First-principles data

Q: What does PBEsol on r2SCAN+rVV10 geometries give for a free-standing (100) slab of tetragonal (P42/nmc) HfO<sub>2</sub> with 8 cation layers (indexed on a 3.6 × 3.6 × 5.2 Å cell, with 1 HF taken up on each face per 37 Å² cell) (remark: not checked against measurements)?
A: The relative energy of the parent bulk polymorph, referenced to bulk monoclinic P21/c is 134.8 meV per cation.